Simulation summary

formula  case  method  remark  result
w-AlN:Er with Er at 25% of cation sites  0 GPa, Al₃₆Er₁₂N₄₈ quasirandom supercell, single configuration  r2SCAN+rVV10  not checked against measurements  a 3.274 Å; cell length c 5.107 Å
Ga-substituted Al₀.₇₅Sc₀.₂₅N in the rocksalt structure (Ga cation-site fraction 50%)  0 GPa, Ga₂₄Sc₁₂Al₁₂N₄₈ quasirandom supercell, single configuration  r2SCAN+rVV10  -  a 4.251 Å